Calculated properties

r²SCAN predicts that Pt2Zr4N (space group #227) has a magnetization M of 0.00 μB/atom.